a learned potential, on a structure that the potential relaxed and DFT didn't gives Bi4 I4 La7 (I4/mmm) a volume by a learned potential, on a structure that it relaxed and DFT didn't of 35.75 Å³ per atom, a formation energy by a learned potential, on a structure that it relaxed and DFT didn't of -1.222 eV per atom and an energy above rivals by a learned potential, on a structure that it relaxed and DFT didn't of 114 meV per atom.

a learned potential, on a structure that the potential relaxed and DFT didn't predicts that In1 Li1 Mg1 (Cmcm) has a volume by a learned potential, on a structure that it relaxed and DFT didn't of 20.40 Å³ per atom, a formation energy by a learned potential, on a structure that it relaxed and DFT didn't of -0.212 eV per atom and an energy above rivals by a learned potential, on a structure that it relaxed and DFT didn't of 31 meV per atom.

a learned potential, on a structure that the potential relaxed and DFT didn't predicts that Hf2 Nb9 Tc1 (P4/mmm) has a volume by a learned potential, on a structure that it relaxed and DFT didn't of 18.06 Å³ per atom, a formation energy by a learned potential, on a structure that it relaxed and DFT didn't of -0.067 eV per atom and an energy above rivals by a learned potential, on a structure that it relaxed and DFT didn't of 21 meV per atom.

a learned potential, on a structure that the potential relaxed and DFT didn't predicts that Au1 Nb6 Si1 (Pm-3) has a volume by a learned potential, on a structure that it relaxed and DFT didn't of 16.91 Å³ per atom, a formation energy by a learned potential, on a structure that it relaxed and DFT didn't of -0.230 eV per atom and an energy above rivals by a learned potential, on a structure that it relaxed and DFT didn't of 80 meV per atom.

a learned potential, on a structure that the potential relaxed and DFT didn't predicts that Nb2Zn (I4/mmm) has a volume by a learned potential, on a structure that it relaxed and DFT didn't of 16.69 Å³ per atom, a formation energy by a learned potential, on a structure that it relaxed and DFT didn't of 0.043 eV per atom and an energy above rivals by a learned potential, on a structure that it relaxed and DFT didn't of 141 meV per atom.

a learned potential, on a structure that the potential relaxed and DFT didn't gives Be1 Ge2 Ta5 (I4/mcm) a volume by a learned potential, on a structure that it relaxed and DFT didn't of 15.99 Å³ per atom, a formation energy by a learned potential, on a structure that it relaxed and DFT didn't of -0.319 eV per atom and an energy above rivals by a learned potential, on a structure that it relaxed and DFT didn't of 97 meV per atom.

a learned potential, on a structure that the potential relaxed and DFT didn't predicts that RbLiAlF5 (Imma) has a volume by a learned potential, on a structure that it relaxed and DFT didn't of 13.25 Å³ per atom, a formation energy by a learned potential, on a structure that it relaxed and DFT didn't of -3.548 eV per atom and an energy above rivals by a learned potential, on a structure that it relaxed and DFT didn't of 37 meV per atom.

a learned potential, on a structure that the potential relaxed and DFT didn't predicts that Co2 Ge3 Te3 (R3) has a volume by a learned potential, on a structure that it relaxed and DFT didn't of 22.62 Å³ per atom, a formation energy by a learned potential, on a structure that it relaxed and DFT didn't of 0.132 eV per atom and an energy above rivals by a learned potential, on a structure that it relaxed and DFT didn't of 375 meV per atom.

a learned potential, on a structure that the potential relaxed and DFT didn't predicts that Gd2 N2 O1 Ru1 (Imm2) has a volume by a learned potential, on a structure that it relaxed and DFT didn't of 13.26 Å³ per atom, a formation energy by a learned potential, on a structure that it relaxed and DFT didn't of -1.713 eV per atom and an energy above rivals by a learned potential, on a structure that it relaxed and DFT didn't of 145 meV per atom.

a learned potential, on a structure that the potential relaxed and DFT didn't gives SrNi9 (P-3) a volume by a learned potential, on a structure that it relaxed and DFT didn't of 14.92 Å³ per atom, a formation energy by a learned potential, on a structure that it relaxed and DFT didn't of 0.032 eV per atom and an energy above rivals by a learned potential, on a structure that it relaxed and DFT didn't of 45 meV per atom.

a learned potential, on a structure that the potential relaxed and DFT didn't gives Cd3 Ge3 Nd2 Zn3 (P-62m) a volume by a learned potential, on a structure that it relaxed and DFT didn't of 20.08 Å³ per atom, a formation energy by a learned potential, on a structure that it relaxed and DFT didn't of -0.402 eV per atom and an energy above rivals by a learned potential, on a structure that it relaxed and DFT didn't of 25 meV per atom.

a learned potential, on a structure that the potential relaxed and DFT didn't predicts that K4 Li2 Rb1 Te2 (Pnma) has a volume by a learned potential, on a structure that it relaxed and DFT didn't of 42.77 Å³ per atom, a formation energy by a learned potential, on a structure that it relaxed and DFT didn't of -0.798 eV per atom and an energy above rivals by a learned potential, on a structure that it relaxed and DFT didn't of 40 meV per atom.

a learned potential, on a structure that the potential relaxed and DFT didn't predicts that Ge1 Ir1 S2 (P-1) has a volume by a learned potential, on a structure that it relaxed and DFT didn't of 17.79 Å³ per atom, a formation energy by a learned potential, on a structure that it relaxed and DFT didn't of -0.394 eV per atom and an energy above rivals by a learned potential, on a structure that it relaxed and DFT didn't of 145 meV per atom.

a learned potential, on a structure that the potential relaxed and DFT didn't predicts that Bi1 Dy1 O3 (R-3) has a volume by a learned potential, on a structure that it relaxed and DFT didn't of 16.88 Å³ per atom, a formation energy by a learned potential, on a structure that it relaxed and DFT didn't of -2.458 eV per atom and an energy above rivals by a learned potential, on a structure that it relaxed and DFT didn't of 79 meV per atom.

a learned potential, on a structure that the potential relaxed and DFT didn't gives B1 Pd3 Sr1 (Pm-3m) a volume by a learned potential, on a structure that it relaxed and DFT didn't of 16.22 Å³ per atom, a formation energy by a learned potential, on a structure that it relaxed and DFT didn't of -0.469 eV per atom and an energy above rivals by a learned potential, on a structure that it relaxed and DFT didn't of 87 meV per atom.

a learned potential, on a structure that the potential relaxed and DFT didn't gives Pt2 Te1 (P-3m1) a volume by a learned potential, on a structure that it relaxed and DFT didn't of 19.07 Å³ per atom, a formation energy by a learned potential, on a structure that it relaxed and DFT didn't of -0.054 eV per atom and an energy above rivals by a learned potential, on a structure that it relaxed and DFT didn't of 163 meV per atom.

a learned potential, on a structure that the potential relaxed and DFT didn't gives F2 Hf1 Pr2 Te4 (Pnnm) a volume by a learned potential, on a structure that it relaxed and DFT didn't of 25.60 Å³ per atom, a formation energy by a learned potential, on a structure that it relaxed and DFT didn't of -2.172 eV per atom and an energy above rivals by a learned potential, on a structure that it relaxed and DFT didn't of 100 meV per atom.

a learned potential, on a structure that the potential relaxed and DFT didn't predicts that Ba1 Ge1 N2 Sr2 (P4/mbm) has a volume by a learned potential, on a structure that it relaxed and DFT didn't of 22.93 Å³ per atom, a formation energy by a learned potential, on a structure that it relaxed and DFT didn't of -0.635 eV per atom and an energy above rivals by a learned potential, on a structure that it relaxed and DFT didn't of 70 meV per atom.

a learned potential, on a structure that the potential relaxed and DFT didn't gives C4 Ta1 Ti1 W2 (R-3m) a volume by a learned potential, on a structure that it relaxed and DFT didn't of 10.36 Å³ per atom, a formation energy by a learned potential, on a structure that it relaxed and DFT didn't of -0.354 eV per atom and an energy above rivals by a learned potential, on a structure that it relaxed and DFT didn't of 188 meV per atom.

a learned potential, on a structure that the potential relaxed and DFT didn't gives B1 Be4 Co1 Ni3 (I4mm) a volume by a learned potential, on a structure that it relaxed and DFT didn't of 8.32 Å³ per atom, a formation energy by a learned potential, on a structure that it relaxed and DFT didn't of -0.353 eV per atom and an energy above rivals by a learned potential, on a structure that it relaxed and DFT didn't of 52 meV per atom.

a learned potential, on a structure that the potential relaxed and DFT didn't gives F3 Hf1 (Pm-3m) a volume by a learned potential, on a structure that it relaxed and DFT didn't of 18.10 Å³ per atom, a formation energy by a learned potential, on a structure that it relaxed and DFT didn't of -3.350 eV per atom and an energy above rivals by a learned potential, on a structure that it relaxed and DFT didn't of 445 meV per atom.

a learned potential, on a structure that the potential relaxed and DFT didn't gives Cu1 S1 Si1 Sr2 (P6<sub>3</sub>/mmc) a volume by a learned potential, on a structure that it relaxed and DFT didn't of 24.17 Å³ per atom, a formation energy by a learned potential, on a structure that it relaxed and DFT didn't of -1.167 eV per atom and an energy above rivals by a learned potential, on a structure that it relaxed and DFT didn't of 43 meV per atom.

a learned potential, on a structure that the potential relaxed and DFT didn't predicts that H1 N4 Sc1 Zr4 (I4/m) has a volume by a learned potential, on a structure that it relaxed and DFT didn't of 11.77 Å³ per atom, a formation energy by a learned potential, on a structure that it relaxed and DFT didn't of -1.611 eV per atom and an energy above rivals by a learned potential, on a structure that it relaxed and DFT didn't of 91 meV per atom.

a learned potential, on a structure that the potential relaxed and DFT didn't predicts that Ga1 I2 Pd3 (P6<sub>3</sub>/mmc) has a volume by a learned potential, on a structure that it relaxed and DFT didn't of 21.63 Å³ per atom, a formation energy by a learned potential, on a structure that it relaxed and DFT didn't of -0.352 eV per atom and an energy above rivals by a learned potential, on a structure that it relaxed and DFT didn't of 149 meV per atom.

a learned potential, on a structure that the potential relaxed and DFT didn't gives La3 N5 Ru1 (Immm) a volume by a learned potential, on a structure that it relaxed and DFT didn't of 14.70 Å³ per atom, a formation energy by a learned potential, on a structure that it relaxed and DFT didn't of -0.762 eV per atom and an energy above rivals by a learned potential, on a structure that it relaxed and DFT didn't of 218 meV per atom.

a learned potential, on a structure that the potential relaxed and DFT didn't gives B10 Ca2 Co1 (Pbam) a volume by a learned potential, on a structure that it relaxed and DFT didn't of 9.97 Å³ per atom, a formation energy by a learned potential, on a structure that it relaxed and DFT didn't of -0.375 eV per atom and an energy above rivals by a learned potential, on a structure that it relaxed and DFT didn't of 40 meV per atom.

a learned potential, on a structure that the potential relaxed and DFT didn't gives Au1 Cd2 (P6<sub>2</sub>22) a volume by a learned potential, on a structure that it relaxed and DFT didn't of 19.08 Å³ per atom, a formation energy by a learned potential, on a structure that it relaxed and DFT didn't of -0.124 eV per atom and an energy above rivals by a learned potential, on a structure that it relaxed and DFT didn't of 58 meV per atom.

a learned potential, on a structure that the potential relaxed and DFT didn't predicts that N2 Se1 Zr3 (P6<sub>3</sub>/mmc) has a volume by a learned potential, on a structure that it relaxed and DFT didn't of 14.13 Å³ per atom, a formation energy by a learned potential, on a structure that it relaxed and DFT didn't of -1.697 eV per atom and an energy above rivals by a learned potential, on a structure that it relaxed and DFT didn't of 106 meV per atom.

a learned potential, on a structure that the potential relaxed and DFT didn't predicts that Ge1 Ni3 Zn2 (P6<sub>3</sub>/mmc) has a volume by a learned potential, on a structure that it relaxed and DFT didn't of 12.50 Å³ per atom, a formation energy by a learned potential, on a structure that it relaxed and DFT didn't of -0.249 eV per atom and an energy above rivals by a learned potential, on a structure that it relaxed and DFT didn't of 62 meV per atom.

a learned potential, on a structure that the potential relaxed and DFT didn't gives Mn2 N3 Sn1 (Cmc2<sub>1</sub>) a volume by a learned potential, on a structure that it relaxed and DFT didn't of 13.40 Å³ per atom, a formation energy by a learned potential, on a structure that it relaxed and DFT didn't of -0.092 eV per atom and an energy above rivals by a learned potential, on a structure that it relaxed and DFT didn't of 151 meV per atom.

a learned potential, on a structure that the potential relaxed and DFT didn't gives Ga1 La1 Te6 Y2 (Cmc2<sub>1</sub>) a volume by a learned potential, on a structure that it relaxed and DFT didn't of 32.58 Å³ per atom, a formation energy by a learned potential, on a structure that it relaxed and DFT didn't of -1.351 eV per atom and an energy above rivals by a learned potential, on a structure that it relaxed and DFT didn't of 58 meV per atom.

a learned potential, on a structure that the potential relaxed and DFT didn't predicts that Ge1 Sc1 Te1 (P4/nmm) has a volume by a learned potential, on a structure that it relaxed and DFT didn't of 21.63 Å³ per atom, a formation energy by a learned potential, on a structure that it relaxed and DFT didn't of -0.877 eV per atom and an energy above rivals by a learned potential, on a structure that it relaxed and DFT didn't of 97 meV per atom.